{"formula": "Mo2Si3Ge(010) surface", "sg": "Amm2", "case": "6.8 Å thick layer", "xc": "PBEsol", "specific surface energy [J/m^2]": 2.27}